Calculated properties

r²SCAN+D3(BJ)+SOC run on YScGa in P4/nmm (remark: doubtful: it includes the strain energy of another functional's geometry) finished: formation energy = -0.56 eV/atom
PET-OMAD-S (machine-learned potential) run on AgSn2Bi in P2_1/m, #11 finished: formation energy = 0.03 eV/atom
LDA run on Bi2Sb2S2TeSe3 in Cm (remark: doubtful: it includes the strain energy of another functional's geometry) finished: formation energy = -0.26 eV/atom
r2SCAN run on Mg2Fe3P in R-3m, #166 (remark: not the ground state; doubtful: it includes the strain energy of another functional's geometry) finished: formation energy = -0.12 eV/atom
PET-OMat-S (machine-learned potential) run on La3CoAl3Si2 in P-62m, #189 finished: formation energy = -0.59 eV/atom
SevenNet-0 (machine-learned potential) run on Li4La3SbO8 in I4mm, #107 finished: formation energy = -2.44 eV/atom
r²SCAN+rVV10 run on ScNi2Al2 in P4/nmm, #129 finished: formation energy = -0.52 eV/atom
r2SCAN run on FeRuAl6 in Pmn2_1, #31 finished: formation energy = -0.37 eV/atom
MACE-MPA-0+D3(BJ) (machine-learned potential) run on Hf2ZrS3Se3 in P31m, #157 finished: formation energy = -1.53 eV/atom
mBEEF run on SrAuCuGe2 in I-4m2, #119 (remark: doubtful: it includes the strain energy of another functional's geometry) finished: formation energy = -0.51 eV/atom
vdW-DF3-opt1 run on Zr2TaS5Te in Cm finished: formation energy = -1.38 eV/atom
LAK run on ordered Li4OBr0.5Cl1.5 in Amm2, #38 (remark: doubtful: it includes the strain energy of another functional's geometry) finished: formation energy = -2.05 eV/atom
r²SCAN+rVV10 run on ordered Hf1.5Zr0.5TiN2 in Cm, #8 (remark: doubtful: it includes the strain energy of another functional's geometry) finished: formation energy = -1.75 eV/atom
PBEsol run on MgCd3Zn2Te4S2 in Cm finished: formation energy = -0.54 eV/atom
PET-OMat-S (machine-learned potential) run on Ti3Rh3Pt3CuPd2 in P-1, #2 finished: formation energy = -0.71 eV/atom
r²SCAN+SOC run on Hf2Nb3C2N3 in C2/m (remark: doubtful: it includes the strain energy of another functional's geometry) finished: formation energy = -1.24 eV/atom